aluminum arsenide in No. 216, (001)[110] shear loading, all other σ$_{ij}$ = 0 by r²SCAN => length of the most stretched Al–As bond at 38.5% shear strain 2.925 Å